Simulation summary

Calculations on Y4Li2InGa (space group R-3m) with PET-OMat-S (machine-learned potential) (remark: without LO-TO splitting) yield a highest Γ-point phonon frequency of 301 1/cm.
Calculations on SnGe11Si2 (space group R3m) (external pressure of 4 GPa) with r2SCAN (remark: doubtful: the gap is so narrow that the bands may be crossed or inverted) yield a theoretical band gap of 0.10 eV.